Crystal; Case; Functional; Remark; Mean Bader charge on the bonded Si neighbors before the kick [e]
Si(110):H (one H per top Si atom) plus 1.6 nm⁻² of extra H; recoil ejection of H from the surface, topmost H, bonded to 1 surface Si atom, initial velocity along the outward normal, 1.25 nm² supercell, T = 0 K; DFT (r2SCAN); Bader's method divides the host's own bonds unreliably; 1.33